Calculated properties

Within r²SCAN+rVV10, TiPt7 (space group P-6m2) is found to have a theoretical band gap of 0.0 eV.
Within r2SCAN meta-GGA, BiLa<sub>4</sub>S<sub>7</sub> (space group P-4m2, tetragonal) (pressure: 2 GPa) is found to have a density of states within about 0.4 eV of the Fermi level of 0.203 states/eV per atom.
Within MACE-MPA-0 (machine-learned potential), Cu2CdGeSe2Te2 (space group C2) (-0.8% biaxial strain in the (010) plane) is found to have an energy relative to the unstrained cell of 0.504 meV/atom and a mean in-plane stress, positive in tension of -0.378 GPa.
Within DFT (PBEsol), Hg<sub>2</sub>Cd<sub>2</sub>STe<sub>3</sub> (space group P3m1, trigonal) (ε<sub>biax</sub> = -1% in the (0001) plane) is found to have an energy relative to the unstrained cell of 1.495 meV/atom and a mean in-plane stress, positive in tension of -0.755 GPa.
Within TPSSh, CdSnAs2 (space group Pmm2) (remark: doubtful: it includes the strain energy of another functional's geometry) is found to have an energy relative to the I-42d order of 22.46 meV/atom.
PtVS<sub>3</sub>Se (space group P3m1, trigonal) (↑↓↑↓ spin stacking of (10-10) planes) was studied in rev-vdW-DF2, where its net moment equals 0.0 μB per atom.
NaGeBiTe3 (space group P3m1) was studied in DD-r²SCANH, where its theoretical band gap equals 1.3 eV.
Within r2SCAN meta-GGA, SnPb<sub>7</sub>S<sub>6</sub>Se<sub>2</sub> (space group P2/m, monoclinic) (ε<sub>biax</sub> = +1.5% in the (100) plane) is found to have an energy relative to the unstrained cell of 3.821 meV/atom and a mean in-plane stress, positive in tension of 1.530 GPa.
U2RuGa8 (space group P4/mmm) was studied in PBEsol+SOC (remark: not the ground state; doubtful), where its net moment equals 0.2 μB per atom.
In<sub>4</sub>SbSe<sub>3</sub> (space group I4/mmm, tetragonal) ((001) in-plane biaxial strain of +1%, no out-of-plane cell relaxation) was studied in DFT (PBEsol), where its density of states within about 0.2 eV of the Fermi level equals 0.366 states/eV per atom, its energy relative to the unstrained cell equals 2.038 meV/atom and its mean in-plane stress, positive in tension equals 1.325 GPa.
InNiLa (space group P-62m, hexagonal) was studied in r2SCAN meta-GGA, where its density of states within about 0.2 eV of the Fermi level equals 0.765 states/eV per atom.
Within DFT (PBEsol), Hf<sub>2</sub>SiGeO<sub>8</sub> (space group I-4m2, tetragonal) is found to have an energy of formation of -3.0 eV per atom.
Within SOGGA, Cr<sub>3</sub>V<sub>3</sub>Ge<sub>2</sub> (space group Pmm2, orthorhombic) ([010]–[001] shear strain: +1.5%) is found to have a density of states within about 0.2 eV of the Fermi level of 0.482 states/eV per atom.
Within MS0, Ni<sub>4</sub>CaO<sub>8</sub> (space group R-3m, rhombohedral) is found to have a net moment of 0.2 μB per atom.
Within r²SCAN+D3(BJ), PtTi<sub>3</sub>S<sub>8</sub> (space group R-3m, rhombohedral) (pressure: 1.5 GPa) is found to have a change in volume of -3.519 %.
Within HSE06 hybrid DFT, CoRh<sub>2</sub>Si (space group I4/mmm, tetragonal) is found to have a density of states within about 0.2 eV of the Fermi level of 0.244 states/eV per atom, a spin polarisation near the Fermi level of 9.78 % and a largest spin moment on one atom of 2.200 μB.
In<sub>2</sub>Lu (space group P6/mmm, hexagonal) was studied in SevenNet-l3i5 (machine-learned potential), where its bulk modulus equals 59 GPa.
Within HSE06 hybrid DFT, cubic Laves phase Co<sub>2</sub>Sc is found to have a net moment of 0.7 μB per atom.
ZrHfSiO<sub>6</sub> (space group I4mm, tetragonal) was studied in DFT (PBEsol), where its mean electron mass equals 0.27 electron masses.
Within DFT (PBEsol), GaInNi<sub>2</sub>Fe<sub>4</sub> (space group P-4m2, tetragonal) is found to have a density of states within about 0.2 eV of the Fermi level of 0.584 states/eV per atom, a spin polarisation near the Fermi level of -16.68 % and a largest spin moment on one atom of 2.665 μB.
wurtzite-stannite SnHgAg<sub>2</sub>Se<sub>4</sub> (uniaxially strained by +1% along [001]) was studied in MACE-MPA-0 (machine-learned potential), where its energy relative to the unstrained cell equals 0.459 meV/atom and its uniaxial stress, positive in tension equals 0.504 GPa.
Within PBEsol+DMFT, MnFe3C4 (space group Pmm2) is found to have a largest lasting moment of a d shell in the paramagnet of 0.248 μB, a largest instantaneous moment of a d shell of 1.881 μB and a mass enhancement of the quasiparticles of 1.387.
Within DFT (PBEsol), wurtzite HgSe (space group P6<sub>3</sub>mc, hexagonal) is found to have a theoretical band gap of 0.0 eV. Experiment gives HgSe (F-43m) a band gap of 0.0 eV (zero-gap material).
Al<sub>10</sub>MgO<sub>16</sub> (space group R3m, rhombohedral) (uniaxially strained by +0.8% along [1-100]) was studied in PBE0, where its theoretical smallest direct gap equals 7.431 eV.